{"formula": "clean Pd(111)", "case": "O atom (bonded to C, and to Pd of the surface; accepting an H bond from O) of intact adsorbed hexafluoroacetylacetone (enol), adsorbed at an areal density of 0.95/nm²", "xc": "RPBE ΔSCF on r2SCAN+rVV10 geometries", "remark": "its lab check passed, but had no case like this", "EB(O 1s) (EF = 0, calibrated to one experimental line) [eV]": 530.26}
{"formula": "Mo(110), with half a layer of O in threefold hollows (2×1)", "case": "surface O atom (bonded to 3 Mo, and to In of the adsorbate; 0.1 Å above the adsorbate-free surface's top heavy atom; one of 2 alike) beside the adsorbed product of the step InMe3 → InMe2* + Me*, coverage 0.89 per nm²", "xc": "RPBE ΔSCF on r2SCAN+rVV10 geometries", "remark": "its lab check passed, but had no case like this; the product may have lower forms", "EB(O 1s) (EF = 0, calibrated to one experimental line) [eV]": 530.58}
{"formula": "H/Si(100)-(2×1) (1 ML, one H per dimer atom)", "case": "O atom (in NO; bonded to N) of reacted NO (inserted into a surface Si-Si bond), adsorbed at an areal density of 0.85/nm²", "xc": "HSE06 ΔSCF on r2SCAN+rVV10 geometries", "remark": "its lab check passed, but had no case like this; other products may be lower; less sure, as electrons probably drifted into a level that the hole pulls down; about the mean of a spin-split line", "O 1s binding energy (referenced to the vacuum level of the adsorbate-free surface, calibrated to one measured line) [eV]": 534.96}
{"formula": "(101)-oriented α-cristobalite SiO2 with a single-silanol surface concentration of 4.9 × 10¹⁴ cm⁻²", "case": "O atom (in C3H9O5Si; bonded to C and Si; accepting an H bond from O; one of 2 alike) of the adsorbed product of the step O-SiMe(OMe)2* + O3 → O-Si(OMe)2(OOOMe)* (earlier: SiMe(OMe)3 binds at O-H and loses OMe as MeOH), adsorbed at an areal density of 0.61/nm²", "xc": "HSE06 ΔSCF on r2SCAN+rVV10 geometries", "remark": "its lab check passed, but had no case like this; the product may have lower forms", "O 1s binding energy (referenced to the vacuum level of the adsorbate-free surface, calibrated to one measured line) [eV]": 538.55, "oxygen 1s core-electron binding energy shift (ΔCEBE) from the same level in the substrate [eV]": 0.60}
{"formula": "Ru(0001)/a-SiO2/Ru(0001) stack with 1.1 extra O atoms per nm²", "case": "O atom (bonded to 1 Si at 1.66 Å, 1 Al at 1.88 Å and 1 Ru at 2.20 Å; bonded to the added Al; 1.6 Å into the amorphous SiO2 from the electrode's outer plane) at Al on Ru's site (in the electrode's outer plane) in a stack", "xc": "r2SCAN ΔSCF", "remark": "atoms' shifts narrowly missed their lab check; one small model of the interface; the oxide's binding energies are probably too high", "O 1s core-electron binding energy (CEBE) from the Fermi level, with one-line calibration to experiment [eV]": 530.80}
{"formula": "bare GaN (10-10) substrate", "case": "O atom (in C3H7O; bonded to C, and to Ga of the surface) of reacted iPrOH (split into C3H7O (on Ga) and H (on N)), adsorbed at an areal density of 1.01/nm²", "xc": "r2SCAN ΔSCF on r2SCAN+rVV10 geometries", "remark": "its lab check passed, but had no case like this; other products may be lower", "O 1s binding energy (referenced to the vacuum level of the adsorbate-free surface, calibrated to one measured line) [eV]": 535.26}
{"formula": "hydroxylated (0001) surface of α-Al2O3 with OH coverages of 5.1 nm⁻² (terminal) and 5.1 nm⁻² (bridging)", "case": "O atom (bonded to H and C, and to Al of the surface; donating an H bond to O) of intact adsorbed MeOH, adsorbed at an areal density of 0.73/nm²", "xc": "HSE06 ΔSCF on r2SCAN+rVV10 geometries", "remark": "a bond of the surface opens", "O 1s binding energy (referenced to the vacuum level of the adsorbate-free surface, calibrated to one measured line) [eV]": 540.18, "oxygen 1s core-electron binding energy shift (ΔCEBE) from the same level in the substrate [eV]": 3.69}
{"formula": "TiN(111) slab capped by a complete O plane in place of the next N plane, with one O–H bond per three capping O atoms", "case": "surface O atom (bonded to 3 Ti, and to Hf of the adsorbate; 0.2 Å above the adsorbate-free surface's top heavy atom) beside reacted Hf(NMe2)4 (turned into C8H27HfN4 (with H3 from the slab, on O)), adsorbed at an areal density of 0.62/nm²", "xc": "RPBE ΔSCF on r2SCAN+rVV10 geometries", "remark": "its lab check passed, but had no case like this; an idealized termination; other products may be lower; the hole is probably overscreened in this small cell", "EB(O 1s) (EF = 0, calibrated to one experimental line) [eV]": 531.24}
{"formula": "HfO2(-111) (monoclinic, hydroxylated, 2.3 terminal OH nm⁻² + 2.3 bridging OH nm⁻²)", "case": "surface O atom (bonded to 3 Hf, and to Ni of the adsorbate; 1.2 Å below the adsorbate-free surface's top heavy atom) beside the adsorbed product of the step Ni(CO)4 → Ni(CO)3* + CO, adsorbed at an areal density of 0.76/nm²", "xc": "PBEsol ΔSCF on r2SCAN+rVV10 geometries", "remark": "its lab check passed, but had no case like this; the product may have lower forms", "O 1s binding energy (referenced to the vacuum level of the adsorbate-free surface, calibrated to one measured line) [eV]": 535.72, "oxygen 1s core-electron binding energy shift (ΔCEBE) from the same level in the substrate [eV]": 0.38}
{"formula": "bare AlN (10-10) substrate", "case": "O atom (in C12H10Co2O6; bonded to C; 4.1 Å above the adsorbate-free surface's top heavy atom) of reacted dicobalt hexacarbonyl tert-butylacetylene (rearranged), adsorbed at an areal density of 0.59/nm²", "xc": "r2SCAN ΔSCF on r2SCAN+rVV10 geometries", "remark": "its lab check passed, but had no case like this; other products may be lower; less sure, as electrons probably drifted into a level that the hole pulls down", "O 1s binding energy (referenced to the vacuum level of the adsorbate-free surface, calibrated to one measured line) [eV]": 538.90}
{"formula": "amorphous SiO2 layer between (001)-oriented TiN electrodes with an additional 1.7 oxygen atoms per square nanometre", "case": "O atom (bonded to 2 Si at 1.64 to 1.76 Å and 1 Ti at 2.17 Å; 3.0 Å from the defect's centre; 2.1 Å into the amorphous SiO2 from the electrode's outer plane) at H on O's site (2.0 Å into the amorphous SiO2 from the electrode's outer plane) in a stack", "xc": "LAK ΔSCF on r2SCAN geometries", "remark": "atoms' shifts narrowly missed their lab check; one small model of the interface; the oxide's binding energies are probably too high", "O 1s core-electron binding energy (CEBE) from the Fermi level, with one-line calibration to experiment [eV]": 532.83}
{"formula": "(0001)-oriented wurtzite-phase ZnO, surface-hydroxylated to 5.6 bridging OH groups/nm²", "case": "surface O atom (bonded to 2 H and Zn; donating 2 H bonds to O; 0.6 Å above the adsorbate-free surface's top heavy atom) beside reacted SiH4 (split into SiH3 (on O) and H (on Zn)), adsorbed at an areal density of 0.92/nm²", "xc": "r2SCAN ΔSCF on r2SCAN+rVV10 geometries", "remark": "its lab check passed, but had no case like this; the slab has an unscreened polarization field; the slab's own field lowers the top's lines by roughly 0.2 eV against the substrate's; other products may be lower", "O 1s binding energy (referenced to the vacuum level of the adsorbate-free surface, calibrated to one measured line) [eV]": 535.68, "oxygen 1s core-electron binding energy shift (ΔCEBE) from the same level in the substrate [eV]": 2.41, "initial-state part of BE(O 1s) − BE(substrate O 1s) [eV]": 0.65}
{"formula": "bare Cu2O (111) substrate", "case": "O atom (bonded to C, and to Cu of the surface) of intact adsorbed HCOOH, adsorbed at an areal density of 0.81/nm²", "xc": "PBEsol ΔSCF on r2SCAN+rVV10 geometries", "remark": "its lab check passed, but had no case like this; another termination may be more stable; the surface is metastable, as it has a lower form; partly dissociated, with a bond stretched by over 18%; includes a rearrangement of the slab", "O 1s binding energy (referenced to the vacuum level of the adsorbate-free surface, calibrated to one measured line) [eV]": 537.86, "oxygen 1s core-electron binding energy shift (ΔCEBE) from the same level in the substrate [eV]": 1.85}
{"formula": "bare hexagonal La2O3(0001)", "case": "surface O atom (bonded to 3 La, and to Hf of the adsorbate; 0.4 Å above the adsorbate-free surface's top heavy atom) beside intact adsorbed HfCl4, coverage 0.83 per nm²", "xc": "HSE06 ΔSCF on r2SCAN+rVV10 geometries", "remark": "its lab check passed, but had no case like this; a little less sure, as it converged slowly", "O 1s binding energy (referenced to the vacuum level of the adsorbate-free surface, calibrated to one measured line) [eV]": 535.15}
{"formula": "(010)-oriented β-Ga2O3 with a hydroxylated surface (terminal OH: 5.8 × 10¹⁴ cm⁻², bridging OH: 5.8 × 10¹⁴ cm⁻²)", "case": "O atom (bonded to H and C; donating an H bond to O) of intact adsorbed HCOOH, adsorbed at an areal density of 0.73/nm²", "xc": "HSE06 ΔSCF on r2SCAN+rVV10 geometries", "remark": "its lab check passed, but had no case like this; partly dissociated, with a bond stretched by over 18%; at best metastable, as a reacted form is lower", "O 1s binding energy (referenced to the vacuum level of the adsorbate-free surface, calibrated to one measured line) [eV]": 538.28, "oxygen 1s core-electron binding energy shift (ΔCEBE) from the same level in the substrate [eV]": 2.53}
{"formula": "bare Al(111)", "case": "O atom (in C4H10AlO; bonded to C and Al, and to Al of the surface) of the adsorbed product of the step AlMe2(OiPr) → AlMe(OiPr)* + Me*, coverage 0.91 per nm²", "xc": "RPBE ΔSCF on r2SCAN+rVV10 geometries", "remark": "its lab check passed, but had no case like this; the product may have lower forms", "EB(O 1s) (EF = 0, calibrated to one experimental line) [eV]": 532.17}
{"formula": "a-InGaZnO4 (6.9 OH/nm²)", "case": "surface O atom (bonded to Ga, and to Hf of the adsorbate; 0.6 Å below the adsorbate-free surface's top heavy atom) beside the adsorbed product of the step O-H* + O-Hf(NMe2)3* → (O)2Hf(NMe2)2* + HNMe2 (earlier: Hf(NMe2)4 binds at O-H and loses NMe2 as HNMe2), adsorbed at an areal density of 0.86/nm²", "xc": "r2SCAN ΔSCF on r2SCAN+rVV10 geometries", "remark": "its lab check passed, but had no case like this; one small patch, and a learned potential made the glass; the surface is metastable, as it has a lower form; the product may have lower forms", "O 1s binding energy (referenced to the vacuum level of the adsorbate-free surface, calibrated to one measured line) [eV]": 534.34, "oxygen 1s core-electron binding energy shift (ΔCEBE) from the same level in the substrate [eV]": -0.21, "initial-state part of BE(O 1s) − BE(substrate O 1s) [eV]": -0.66, "final-state (screening) contribution to the O 1s binding energy shift from the substrate line [eV]": 0.45}
{"formula": "bare, distorted (100) surface of cubic TaN", "case": "O atom (in OS; bonded to S, and to Ta of the surface) of reacted SOCl2 (split into OS (on Ta) and 2 × Cl (on Ta)), adsorbed at an areal density of 0.65/nm²", "xc": "r2SCAN ΔSCF on r2SCAN+rVV10 geometries", "remark": "its lab check passed, but had no case like this; the thin slab distorts; the surface is metastable, as it has a lower form; the slab is probably too thin, so it may be 0.4 eV off; other products may be lower", "EB(O 1s) (EF = 0, calibrated to one experimental line) [eV]": 530.78}
{"formula": "NH2- and NH-covered beta-phase Si3N4(0001) (6.0 and 6.0 per nm², respectively)", "case": "O atom (in a molecule with no bond to the surface; bonded to C; accepting an H bond from N) of intact adsorbed tBuCOOH, adsorbed at an areal density of 0.67/nm²", "xc": "PBEsol ΔSCF on r2SCAN+rVV10 geometries", "remark": "its lab check passed, but had no case like this", "O 1s binding energy (referenced to the vacuum level of the adsorbate-free surface, calibrated to one measured line) [eV]": 535.69}
{"formula": "hydroxylated anatase TiO2(001) slab with 4.7 terminally bound OH per nm² of surface", "case": "surface O atom (bonded to H, and to C of the adsorbate; accepting an H bond from O, donating an H bond to O; 1.4 Å above the adsorbate-free surface's top heavy atom) beside reacted butanal (turned into C4H9O2 (with OH from the slab, on Ti)), adsorbed at an areal density of 0.78/nm²", "xc": "HSE06 ΔSCF on r2SCAN+rVV10 geometries", "remark": "the real surface's full reconstruction is left out; other products may be lower", "O 1s binding energy (referenced to the vacuum level of the adsorbate-free surface, calibrated to one measured line) [eV]": 538.38, "oxygen 1s core-electron binding energy shift (ΔCEBE) from the same level in the substrate [eV]": 2.62}
{"formula": "a-Ta2O5 (4.7 OH/nm²)", "case": "surface O atom (bonded to H and Ta, and to Al of the adsorbate; 0.8 Å below the adsorbate-free surface's top heavy atom) beside the adsorbed product of the step O-H* + O-AlMeCl* → (O)2AlCl* + CH4 (earlier: AlMe2Cl monomer binds at O-H and loses Me as CH4), adsorbed at an areal density of 0.79/nm²", "xc": "PBEsol ΔSCF on r2SCAN+rVV10 geometries", "remark": "its lab check passed, but had no case like this; one small patch, and a learned potential made the glass; the surface is metastable, as it has a lower form; the product may have lower forms", "O 1s binding energy (referenced to the vacuum level of the adsorbate-free surface, calibrated to one measured line) [eV]": 537.60, "oxygen 1s core-electron binding energy shift (ΔCEBE) from the same level in the substrate [eV]": 2.26}
{"formula": "clean Cu(111)", "case": "O atom (bonded to C and Si, and to Cu of the surface) of intact adsorbed Si(OEt)4, adsorbed at an areal density of 0.67/nm²", "xc": "r2SCAN ΔSCF on r2SCAN+rVV10 geometries", "remark": "its lab check passed, but had no case like this", "EB(O 1s) (EF = 0, calibrated to one experimental line) [eV]": 532.69}
{"formula": "hydroxylated m-ZrO2(-111) at a bridging OH coverage of 4.5 nm⁻²", "case": "O atom (in C9H17N2O3Zr; bonded to H and O; accepting an H bond from O, donating an H bond to O) of the adsorbed product of the step O-Zr(C5H5)(NMe2)2* + O3 → O-Zr(C5H5)(NMe2)(NMeCH2-OOOH)* (earlier: ZrCp(NMe2)3 binds at O-H and loses NMe2 as HNMe2), adsorbed at an areal density of 0.75/nm²", "xc": "r2SCAN ΔSCF on r2SCAN+rVV10 geometries", "remark": "its lab check passed, but had no case like this; the product may have lower forms; less sure, as electrons probably drifted into a level that the hole pulls down", "O 1s binding energy (referenced to the vacuum level of the adsorbate-free surface, calibrated to one measured line) [eV]": 538.39, "oxygen 1s core-electron binding energy shift (ΔCEBE) from the same level in the substrate [eV]": 3.73, "final-state (screening) contribution to the O 1s binding energy shift from the substrate line [eV]": 0.92}
{"formula": "hydroxylated (111)-oriented slab of bixbyite In2O3 with 3.4 bridged OH groups per nm²", "case": "surface O atom (bonded to 3 In, and to Zn of the adsorbate; 0.4 Å below the adsorbate-free surface's top heavy atom) beside the adsorbed product of the step O-ZnEt* + H2O → O-Zn(OH)* + C2H6 (earlier: ZnEt2 binds at O-H and loses Et as C2H6), adsorbed at an areal density of 0.56/nm²", "xc": "PBEsol ΔSCF on r2SCAN+rVV10 geometries", "remark": "its lab check passed, but had no case like this; the product may have lower forms", "O 1s binding energy (referenced to the vacuum level of the adsorbate-free surface, calibrated to one measured line) [eV]": 534.36, "oxygen 1s core-electron binding energy shift (ΔCEBE) from the same level in the substrate [eV]": 0.31}